crystal, space group, functional, remark, aggregate compressional wave velocity VP [km s⁻¹], transverse wave speed cT in a polycrystalline solid [km s⁻¹], Debye temperature derived from elastic moduli [K], observed
Nb2V3W3, Cmmm, DFT-PBEsol, -, 5.048, 2.179, 296.3, -
Zn2SiGeP4, I-4, HSE12s, -, 6.608, 3.879, 474.7, -
HfNbTi2O8, Cmmm, DFT-PBEsol, -, 7.660, 4.058, 603.0, -
Co6Cu, C2/m, DFT-PBEsol, -, 6.259, 3.331, 505.4, -
Sr2MgSn, Fm-3m, DFT-PBEsol, -, 3.550, 2.043, 212.2, -
Ti2MoWGe4Si4, C222, DFT-PBEsol, -, 6.435, 3.804, 516.6, -
SnGe4CSi2, P1, GFN1-xTB (tight binding), -, 5.383, 2.868, 348.2, -
fcc YH2, -, MACE-MPA-0 (machine-learned potential), -, 6.436, 3.807, 550.5, Debye temperature = 537 K
ordered ZnSe0.25Te0.5S0.25, Cm, DFT-PBEsol, -, 4.168, 2.205, 253.6, -
ordered Ta1.5Nb0.5CoSi2, C2, DFT-PBEsol, doubtful: it relaxed to a cell whose proportions differ from the given one's by over 8%, 6.353, 3.671, 506.3, -
Co2NiCu, I-4m2, DFT-PBEsol, -, 6.031, 3.151, 477.5, -
MoWRh4, P-1, DFT-PBEsol, -, 6.193, 3.423, 470.9, -
BaSrMgS2I2, I4mm, DFT-PBEsol, -, 3.709, 2.058, 220.5, -
ordered In0.75Al0.25P0.5Sb0.25As0.25, Cm, DFT-PBEsol, -, 4.504, 2.441, 270.9, -
TaMoRhCo, Fmmm, DFT-r2SCAN, -, 5.360, 2.490, 344.9, -
Mn3PtNi4, Cmmm, DFT-PBEsol, -, 5.325, 2.747, 401.4, -
Fe4Co4PtNi, Amm2, DFT-PBEsol, -, 5.530, 2.888, 429.1, -
VSn2O6, C2/m, HISS, -, 6.651, 3.501, 516.1, -
ordered AlP0.2As0.2Sb0.6, Imm2, DFT-PBEsol, -, 5.224, 2.905, 325.5, -
Ta10CuPd, P-1, DFT-PBEsol, -, 4.275, 2.002, 260.9, -
VW3Rh8, C2/m, DFT-PBEsol, doubtful: it relaxed to a cell whose proportions differ from the given one's by over 8%, 5.747, 3.097, 427.0, -
AgCdHgAlTe4, I-4, DFT-PBEsol, -, 3.272, 1.589, 167.2, -
BaSrMgIn, F-43m, MACE-MPA-0 (machine-learned potential), -, 3.416, 2.062, 203.8, -
Sc3Mn2PdGe3, Amm2, DFT-PBEsol, not the ground state, 5.590, 3.257, 426.8, -
TiZrCoSi2, F222, DFT-PBEsol, doubtful: it relaxed to a cell whose proportions differ from the given one's by over 8%, 6.343, 3.049, 414.2, -
ordered Mg0.5Zn0.5SiSbAs, C2, PBEsol+U, -, 4.628, 2.508, 283.9, -
Pd3RhNi4As2P2, I4mm, DFT-PBEsol, -, 4.930, 1.664, 240.2, -
ordered Y2Se0.5S1.5Te, C2, DFT-PBEsol, -, 4.210, 2.289, 245.8, -
TiTa2Se4, C2/m, DFT-PBEsol, -, 4.365, 2.493, 308.7, -
Hf2ScPt2Ag3, Amm2, DFT-PBEsol, -, 4.049, 2.098, 264.7, -
HfSc2Pt2Ag3, Amm2, DFT-HSE06, -, 4.038, 2.146, 267.0, -
Ir3Co4, P-1, DFT-PBEsol, -, 5.735, 3.307, 478.5, -